DFT results

The band of the C-H stretch of CH bonded to two C and Ru (the higher in wavenumber of 2 such; one mode per cell) at the reacting site after the step Cu(acac)2 → Cu(acac)* + acac* on clean Ru(0001) (in-plane cell area of 1.0 nm²) was studied in r2SCAN+rVV10 (remark: such values missed their lab check in r2SCAN+rVV10; the product may have lower forms), where its harmonic vibrational frequency equals 3151 cm-1, its Morse-corrected vibrational frequency equals 3022 cm-1 and its harmonic frequency with H replaced by D equals 2321 cm-1.
Within r2SCAN+rVV10, a gain peak (mostly the C-C stretch of CH bonded to two C and Hf) in the infrared difference spectrum (after less before, reacting groups only, field normal to the surface, 20 cm-1 line width) of the step O-H* + HfCp2Me2 → O-Hf(C5H5)2Me* + CH4 on α-cristobalite SiO<sub>2</sub>(101) with a single-silanol density of 4.9 nm⁻² (in-plane cell area of 1.6 nm²) (remark: such values missed their lab check in r2SCAN+rVV10; the product may have lower forms) is found to have a harmonic vibrational frequency of 1154 cm-1.
The band of the C-H stretch of CH3 bonded to N (the higher in wavenumber of 2 such; 2 modes per cell) at the reacting site before the step NMe2* + H* → HNMe2 (earlier: HNMe2 dissociates at a bond to H) on clean Rh(111) (in-plane cell area of 1.0 nm²) was studied in r2SCAN+rVV10 (remark: such values missed their lab check in r2SCAN+rVV10), where its intensity-weighted average harmonic wavenumber equals 2997 cm-1, its Morse-corrected vibrational frequency equals 2854 cm-1 and its harmonic frequency with H replaced by D equals 2193 cm-1.
The band of the antisymmetric C-H stretch of CH3 bonded to Ga (4 modes per cell) at the reacting site after the step Ga(CH3)3(g) → Ga(CH3)2* + CH3* (at two bonded surface atoms (bare Si and bare Si)) on Si(110) slab with H atoms on the remaining surface sites (in-plane cell area of 1.3 nm²) was studied in r2SCAN+rVV10 (remark: the product may have lower forms), where its intensity-weighted average harmonic wavenumber equals 3099 cm-1, its Morse-corrected vibrational frequency equals 2971 cm-1 and its harmonic frequency with H replaced by D equals 2292 cm-1.
The band of the antisymmetric Si-N stretch of N bonded to Hf and three Si (mixed with the Si-N stretch of NH bonded to Hf and Si; the lower in wavenumber of 2 such; one mode per cell) at the reacting site after the step N-Hf(NH2)(NMe2)2* + NH3 → N-Hf(NH2)2(NMe2)* + HNMe2 (earlier: Hf(NMe2)4 binds at N-H and loses NMe2 as HNMe2, then NH3 replaces the grafted group's NMe2 with NH2, releasing HNMe2) on β-Si<sub>3</sub>N<sub>4</sub>(0001) surface terminated with 6.0 NH<sub>2</sub> and 6.0 NH per nm² (in-plane cell area of 1.5 nm²) was studied in DFT-PBEsol (remark: such values missed their lab check in r2SCAN+rVV10; another conformer than in r2SCAN+rVV10; the product may have lower forms), where its harmonic vibrational frequency equals 863 cm-1.
The band of the Mo-Cl stretch of Cl bonded to Mo (mixed with the skeletal bend at Mo bonded to Cl and three O; one mode per cell) at the reacting site after the step O-H* + MoO2Cl2 → O-MoO2Cl* + HCl on Si<sub>0.5</sub>Ge<sub>0.5</sub>(100), with OH on each dimer's Si and H on its Ge, on alternate sides of the row (in-plane cell area of 1.2 nm²) was studied in r2SCAN+rVV10 (remark: one random arrangement of the alloy; the product may have lower forms), where its harmonic vibrational frequency equals 455 cm-1 and its harmonic frequency with H replaced by D equals 455 cm-1.
The band of the Ga-O stretch of OH bonded to Ga (the lower in wavenumber of 2 such; one mode per cell) at the reacting site after the step O-H* + O-AlMe2* → (O)2AlMe* + CH4 (earlier: AlMe3 monomer binds at O-H and loses Me as CH4) on OH-terminated amorphous InGaZnO<sub>4</sub> (6.9 OH nm⁻²) (in-plane cell area of 1.2 nm²) was studied in r2SCAN+rVV10 (remark: such values missed their lab check in r2SCAN+rVV10; one small patch, and a learned potential made the glass; noisy force constants; the product may have lower forms), where its harmonic vibrational frequency equals 629 cm-1 and its harmonic frequency with H replaced by D equals 641 cm-1.
Within HSE06 at r2SCAN's lattice, a N–Al defect pair (N<sub>O</sub>–Al<sub>Si</sub>) in zircon-type hafnium silicate (charge +3, C1 symmetry, local vibrational mode: the only one, mainly a stretch of O-N) (remark: its lab check passed, but had no case like this) is found to have a harmonic frequency of 1942 cm-1.
The band of the O-H stretch of weakly hydrogen-bonded OH bonded to two Hf (one mode per cell) at the reacting site after the step O-H* + MoO2Cl2 → O-MoO2Cl* + HCl on hydroxylated m-HfO<sub>2</sub>(001) with 7.6 bridging OH/nm² (in-plane cell area of 1.1 nm²) was studied in r2SCAN+rVV10 (remark: such values missed their lab check in r2SCAN+rVV10; the product may have lower forms), where its harmonic vibrational frequency equals 3733 cm-1 and its harmonic frequency with H replaced by D equals 2718 cm-1.
C on B's site next to N on B's site in h-BN in P63/mmc (at the measured lattice, charge 0, C1 symmetry, local vibrational mode: the only one, mainly a stretch of N-C) was studied in DFT-r2SCAN (remark: may lie within the host's longitudinal optical band), where its harmonic frequency equals 1609 cm-1, its harmonic vibrational wavenumber after ¹²C → ¹³C isotopic substitution of the defect's C equals 1580 cm-1 and its ν̃_harm (¹⁴N → ¹⁵N at an N 1.28 Å from the defect C) equals 1592 cm-1.
Within PBEsol at r2SCAN's lattice, O on As's site in zinc-blende AlAs in F-43m (charge +1, C3v symmetry, local vibrational mode: the highest of 5, 2-fold degenerate) (remark: the structure may be metastable in r2SCAN) is found to have a vibrational wavenumber in the harmonic approximation using a cell with 64 sites and a single k point of 452 cm-1.
Within HSE06 at r2SCAN's lattice, a B–B defect pair (B<sub>Ga</sub>–B<sub>Ga</sub>) in wurtzite gallium nitride in P6<sub>3</sub>mc (charge +1, C1 symmetry, local vibrational mode: the 3rd highest of 13 found about its light atoms, mostly of atoms other than the defect's B and B) (remark: further local modes may be missing) is found to have a harmonic frequency of 825 cm-1.